DFT results

PBE0-D3(BJ)/SMD//B3LYP-D4 predicts that Ge–Si bond cleavage in GeH(SiH3)2-SiH3 (a cluster model of SiGe) by NH2O⁻ in aqueous solution (3 more waters included explicitly, 1 mol dm⁻³ etchant, proceeds directly with no adduct) (remark: this method missed its lab check; no saddle was found, so a constrained structure stands in for it; in ωB97M-V/SMD it lies below a neighboring minimum, so is no barrier from that side) has a Gibbs free energy of the first transition state (Ge-O bond formation and Ge-Si bond cleavage) relative to the separated reactants at 25 °C of 120.2 kJ/mol. rev-vdW-DF2//r2SCAN+rVV10 gives the etch step H2O2(g) → H2O (near the surface, with no covalent bond to it) + O (on the site's own Ge and its neighbour Si), with the surface's Ge-Si (the named bond) parted (the first reaction of H2O2 near the Ge-Si dimer bond of (*Si)2(*SiH)GeH) on Si0.5Ge0.5(100) 2×1 with a single H bonded to each dimer atom (near the site: one Si atom starts bonded to H at 1.49, Ge at 2.38, Ge at 2.39, Ge at 2.44 Å, 1.22 nm² cell) (remark: not checked against measurements; one random arrangement of the alloy) an adsorption energy E_ads prior to reaction, with negative values for exothermic adsorption of -0.22 eV and a reaction energy ΔE_r from the isolated reactants to the product of -4.46 eV. r2SCAN meta-GGA predicts that Ni atom migration along the coincidence-matched Rh(111)/TiN(111) heterointerface with Ti-terminated TiN (commensurate 16:13 interface supercell, rotated 13.9°, TiN strained -0.4%/-0.4%) (remark: this method missed its lab check; an idealized interface; metastable, as the host can rebuild around the defect) has a ΔE(Ni_Rh–V_Rh) vs. the lowest-energy Ni configuration there of 1.44 eV. HSE06-D3(BJ)//r2SCAN+rVV10 predicts that the reaction O-H* + Hf(NMe2)4 → O-Hf(NMe2)3* + HNMe2 (first ligand exchange) on hydroxylated ZnO(10-10) (wurtzite) with 3.0 terminal OH, 3.0 bridging OH and 3.0 H2O per square nanometre (surface cell area 1.34 nm²) (remark: r2SCAN+rVV10 missed its lab check on barriers; a barrierless path may exist) has a forward reaction barrier from the adsorbed state of 0.01 eV, a transition state energy with respect to the isolated reactants of -1.49 eV and a reverse barrier from the adsorbed products of 0.15 eV. RPBE on r2SCAN geometries predicts that Li on Ta's site in amorphous TaC (mean over sites) (remark: not checked against measurements; a learned potential made the glass; other atoms move most in some hops; some hops don't start from their lowest state; only 2 sites gave a value; sites were chosen for an easy hop of the host's atom) has a hopping barrier to a neighbouring vacant Ta site of 0.14 eV and an E_a(vacancy hop) − E_a(Ta self-hop), from barrier difference minus vacancy binding of -1.15 eV. r2SCAN+rVV10 gives iPrOH adsorbed on bare GaAs(110) (adsorbed as the whole molecule, 0.74 per square nanometre) (remark: this method missed its lab check) an adsorption energy (negative if bound) of -1.15 eV. r2SCAN on HSE06 geometries predicts that interstitial Ca in diamond cubic Si (space group Fd-3m) (charge 0, spin 1, about C3v symmetry, nucleus: Si with 4 Si at 2.35 to 2.36 Å, 5.99 Å from the atom with the most spin, mean of 3 alike) (remark: probably depends on the cell's size) has a ∫(ρ↑ − ρ↓) dV over the atom's Voronoi cell of 0.008 electrons. r2SCAN meta-GGA predicts that C on O's site with added H near the interface of amorphous SiO2 on amorphous InGaZnO4 (model 2) (depth in a-InGaZnO4 = 1.9 Å, relative to interface 1) (remark: one site in one model; a metastable level in HSE06; the glass itself may hold the carrier; the same calculation in HSE06 missed its lab check) has a (+2/+1) charge transition level above the VBM of amorphous InGaZnO4 of 0.71 eV. r2SCAN+rVV10 gives MoCl5 adsorbed on GaN(0001), with NH2 on three in four of the top Ga atoms and NH3 on the rest (coverage 0.95 per nm², intact) (remark: the gap nearly closes, so it's sensitive to the cell and method; the slab has an unscreened polarization field) a total Bader charge summed over the adsorbate atoms, net of nuclear charge of -0.20 e, a ΔE_vac on adsorption of 0.22 eV and an absolute value of the Hirshfeld magnetic moment on the adsorbate of 1.16 μB. rev-vdW-DF2//r2SCAN+rVV10 gives CoCp(CO)2 adsorbed on bare β-Ga2O3(010) (adsorbed as the whole molecule, 0.73 per square nanometre) (remark: not checked against measurements; the surface is metastable, as it has a lower form; a bond of the surface opens) an adsorption energy (negative if bound) of -2.34 eV. rev-vdW-DF2 gives Si2H6 adsorbate on CoSi2(111) (Si termination) precovered with acetylacetonate at 3.4 nm⁻² (1.49 nm² cell, acac: acetylacetonate) (remark: this method missed its lab check on clean surfaces; the layer has a lower arrangement that the search missed; the clean surface's cell may differ in width) a change in adsorption energy relative to the clean surface (positive = weaker binding) of 0.08 eV. r2SCAN with HSE06 band edges gives Ge on S's site in Zn4SeS3 (space group P-43m) (an ordered alloy, in the growth that favours it most, with chemical potentials relative to the elements of 0 eV for Ge and -1.97 eV for S) (remark: an unsure finite-size correction; not checked against measurements) a defect formation energy of the +4 charge state for E_F at the valence band edge of 0.27 eV. DD-RSH-CAM predicts that the K_i defect in HfZrO4 (HZO) (space group P2_1, #4) (chemically ordered alloy) (remark: a lower state may be missing; the carriers may be the host's own; this method missed its lab check) has a (+/0) charge transition level above the VBM of 5.42 eV and a donor ionization energy (+/0) of 1.31 eV. HSE06 on r2SCAN geometries gives an O atom (bonded to 2 In and 1 Ga at 1.83 to 2.13 Å) (the higher in coupling of 2 such) in amorphous mixed oxide of indium, gallium and zinc in the atomic proportions 3:2:1 (quenched sample no. 5, free of defects) (remark: such values missed their lab check; a learned potential made the glass) a C_Q(¹⁷O) of 6.08 MHz. r2SCAN-D4/SMD//B3LYP-D4 predicts that hydrolytic Si–N scission mediated by aqueous NH3 in a Si(NHSiH3)(NH2)2-NH2 cluster representing silicon nitride (3 added explicit waters, c(etchant) = 1 mol/L, along the associative path) (remark: this method missed its lab check; the change with temperature is unreliable; ωB97M-V's Si-N barriers are far below those from measured etch rates) has a base-10 logarithm of the per-bond Eyring rate in s⁻¹ at 80 °C and an etchant concentration of 1 mol L⁻¹ of 3.5. r2SCAN ΔSCF on r2SCAN+rVV10 geometries predicts that an I atom (in I3Ti; bonded to Ti, and to 2 Hf of the surface) of reacted TiI4 (split into I3Ti (on Hf and O) and I (on Hf)) on bare monoclinic-phase HfO2 (-111) substrate (at a coverage of 0.76/nm²) (remark: not checked against measurements; other products may be lower) has a core-level I 3d5/2 binding-energy shift (relative to I bonded to Ti in gaseous titanium tetraiodide) of -1.38 eV, an initial-state part of the I 3d5/2 shift (relative to I bonded to Ti in gaseous titanium tetraiodide) of -0.36 eV and a final-state (screening) part of the I 3d5/2 shift (relative to I bonded to Ti in gaseous titanium tetraiodide) of -1.02 eV. HSE06 hybrid DFT gives an O vacancy near the Al2O3/In-terminated InP(001) interface (5.8 Å into the amorphous Al2O3 from interface 2, the lower cation-terminated (001) face of InP against Al2O3, at a site bonded to 3 Al) (remark: one site in one model; a nearby site is lower; a lower state of another sort isn't counted; not converged with the cell's size; a lower structure may be missing; this method missed its lab check) an effective correlation energy U_eff at charge state +1 of 0.07 eV. r2SCAN+rVV10 gives substitutionally doped 2H-MoTe2 (P63/mmc, Br on Te, site fraction 6.25%, N_Br = 1.6×10²¹ cm⁻³) (bulk layered crystal, periodic array of neutral dopants, at the undoped r2SCAN+rVV10 lattice, a competing form, site symmetry 3m) (remark: not checked against measurements) an energy relative to the preferred form with site symmetry m of 0.06 eV, an interatomic distance from Br averaged over its first nearest neighbors (1NN) of 2.656 angstrom and a shift of Br away from its nominal lattice site of 0.11 angstrom. HSE06 hybrid DFT predicts that a near-interface V_Ga for Si3N4 on polar-face Al0.25Ga0.75N (site 5.8 Å inside Al0.25Ga0.75N from interface 1, where the metal face (0001) of Al0.25Ga0.75N meets Si3N4, with 4 N nearest neighbours) (remark: one site in one model; this method missed its lab check) has a vertical trap level above E_V of Al0.25Ga0.75N, charge state 0 → -1 of 2.18 eV, a Franck-Condon shift in the final state of the 0 → -1 charge transition of 0.59 eV, a vertical trap level above E_V of Al0.25Ga0.75N, charge state -1 → 0 of 1.04 eV, a Franck-Condon shift in the final state of the -1 → 0 charge transition of 0.55 eV and a configuration coordinate displacement ΔQ for the 0/-1 transition of 1.9 amu^½ Å. transition-state theory on HSE06-D3(BJ)//r2SCAN+rVV10 with a ωB97M-V cluster correction gives the reaction N-H* + SiBr4 → N-SiBr3* + HBr (first ligand exchange) on β-Si3N4(0001) with 6.0 NH2 and 6.0 NH per nm² (1.50 nm² cell) (remark: r2SCAN+rVV10 missed its lab check on barriers) a log10 of the reaction rate per free site (s⁻¹) from the gas phase at 1 Torr and 100 °C of 2.3, a log10 of the reaction rate per free site (s⁻¹) from the gas phase at 1 Torr and 200 °C of 1.8, a log10 of the reaction rate per free site (s⁻¹) from the gas phase at 1 Torr and 300 °C of 1.5, a log10 of the reaction rate per free site (s⁻¹) from the gas phase at 1 Torr and 400 °C of 1.4, a common logarithm of the rate coefficient in s⁻¹ for reaction from the adsorbed state at T = 100 °C of 7.5 and a common logarithm of the rate coefficient in s⁻¹ for reaction from the adsorbed state at T = 200 °C of 8.4. harmonic transition-state theory on optB88-vdW//rev-vdW-DF2 predicts that the decomposition of CH3CH2I* to CH2CH2I* + H* over Ir(111) in the presence of coadsorbed cyclopentadienyl (Cp) at 1.9 nm⁻² (1.61 nm² surface supercell) (remark: the same calculation in rev-vdW-DF2 missed its lab check on clean surfaces' barriers; the layer has a lower arrangement that the search missed; further bonds break past the saddle) has a decadic logarithm of the forward rate coefficient in s⁻¹ at 200 °C of 10.3, a decadic logarithm of the forward rate coefficient in s⁻¹ at 300 °C of 10.7, a decadic logarithm of the forward rate coefficient in s⁻¹ at 400 °C of 11.1 and a 300 °C reverse rate constant per site at unit coverages, log10(k/s⁻¹) of 10.0. TASK gives magnesium substituting for indium near the interface of amorphous HfO2 on amorphous In3GaZn2O8 (1.1 Å from interface 2 in a-In3GaZn2O8, coordinated by 6 O) (remark: one site in one model; shallow levels aren't counted) an equilibrium charge state for E_F = E_VBM of a-In3GaZn2O8 of 1 e and a stable charge state with the Fermi level at the conduction band minimum of a-In3GaZn2O8 of -1 e. r2SCAN+rVV10 gives the band of the O-H stretch of OH bonded to Hf (the lower in wavenumber of 2 such; one mode per cell) at the reacting site after the step O-HfCl2(OH)* + H2O → O-HfCl(OH)2* + HCl (earlier: HfCl4 binds at O-H and loses Cl as HCl, then H2O replaces the grafted group's Cl with OH, releasing HCl) on α-cristobalite SiO2(101) with 4.9 single silanols per nm² (1.6 nm² cell) (remark: the product may have lower forms) a mean length of the bonds involved in the stretch of 0.962 angstrom and a Cartesian spring constant between the bonded atoms along the internuclear axis of 49.7 eV/Å². ωB97X-D3(BJ) predicts that the gas-phase oxidative addition Rh(C2H4)Cp + SiHCl3 → RhH(SiCl3)(C2H4)Cp has an entropy of activation at 298 K and 1 bar (singlet pathway, from separated reactants) of -172.3 J/(mol K) and a ΔZPE‡ (singlet, relative to separated reactants) of 1.8 kJ/mol. HSE06//r2SCAN+rVV10 gives a single Na atom adsorbed on monolayer 1T-ZrS2 (remark: the same calculation in r2SCAN+rVV10 missed its lab check on barriers; the program warned about an electronic state; may depend on the cell and k-mesh) a hopping diffusion barrier E_hop along the lowest-barrier direction of 0.135 eV. HISS predicts that the Ir_In defect in bixbyite indium oxide (In site, CN = 6 (O), d_avg = 2.18 Å, M = 2 μB (q = +2), 1 μB (q = +1)) (remark: the host also self-traps holes; such barriers missed their lab check, and real ones can be far lower) has a Marcus activation energy for hole capture by the defect in charge state +1 of 0.09 eV. r2SCAN meta-GGA predicts that an O atom (bonded to 1 In and 2 Ga; 3.23 Å from the defect) at interstitial H (charge +1; as a hydroxyl; nearest metals Ga at 2.5 Å, In at 2.7 Å, In at 2.8 Å, Ga at 3.1 Å and In at 3.1 Å) in amorphous In-Ga oxide (In:Ga = 2:1) (remark: not checked against measurements; a learned potential made the glass; includes a lasting rearrangement of the glass; without the cell's charged background, about 0.2 eV higher per unit of positive charge; with the core hole its sign may differ) has an O 1s binding energy shift without final-state effects, relative to the O average in the defect-free film of 0.02 eV and an O 1s binding energy shift without final-state effects, relative to the same atom in the absence of the defect of -0.24 eV. harmonic transition-state theory on optB88-vdW//rev-vdW-DF2 gives CH3CCHC* → CH2CCHC* + H* on the Sc/Si-terminated ScSi(010) surface (lattice constants c < a < b) (remark: the same calculation in rev-vdW-DF2 missed its lab check on barriers) a decadic logarithm of the forward rate coefficient in s⁻¹ at 200 °C of 1.9, a decadic logarithm of the forward rate coefficient in s⁻¹ at 300 °C of 3.7, a decadic logarithm of the forward rate coefficient in s⁻¹ at 400 °C of 5.1 and a 300 °C reverse rate constant per site at unit coverages, log10(k/s⁻¹) of 6.5. transition-state theory with Eckart tunneling on r2SCAN-D4//ωB97X-D3(BJ) gives the homogeneous gas-phase protolytic reaction between RuH(O)F3 and H2 producing RuH2(O)F2 and HF (remark: the same calculation in ωB97M-V missed its lab check on rates; a species has a lower, rearranged form) a log10 k_HPL at 100 °C (k in cm³/molecule/s) of -25.4, a log10 k_HPL at 200 °C (k in cm³/molecule/s) of -22.6, a log10 k_HPL at 300 °C (k in cm³/molecule/s) of -20.8 and a log10 k_HPL at 400 °C (k in cm³/molecule/s) of -19.4. r2SCAN-D4//ωB97X-D3(BJ) predicts that the gas-phase metathesis reaction Pt(C5H7O2)2 + SiCl4 ⟶ Pt(C5H7O2)Cl + SiCl3OC(CH3)(CHC(CH3)(O)) (acac: acetylacetonate) (remark: not checked against measurements) has a heat of reaction ΔH at 298 K of 153.3 kJ/mol. ωB97M-V/SMD//B3LYP-D4 with no outer waters gives the WOF5(OH)³⁻ ion in water solution (pentagonal bipyramidal, doublet) an energy of the highest occupied molecular orbital of -5.699 eV, an energy of the lowest unoccupied molecular orbital (which may be diffuse) of 1.231 eV, a solvation free energy (continuum model) of -1889.3 kJ/mol and a dipole moment relative to the centre of mass of 2.60 D. PBEsol ΔSCF on HSE06 geometries predicts that a Ga atom (bonded to 3 N at 2.05 to 2.08 Å and 1 Hf at 2.96 Å; 3.8 Å from the defect's centre; 0.6 Å into the GaN from the interface at the Ga face (0001) of GaN) at an O vacancy (charge 0; 2.5 Å into the amorphous HfO2 from the interface at the Ga face (0001) of GaN) in a stack of HfO2-covered GaN(0001) (remark: atoms' shifts narrowly missed their lab check; one small model of the interface; atoms move off their sites) has a Ga 2p BE shift vs. the same atom without the defect of -1.07 eV, an initial-state contribution to the Ga 2p core-level shift relative to the same atom without the defect of -0.65 eV and a final-state component of the Ga 2p CLS vs. the same atom in the defect-free cell of -0.42 eV.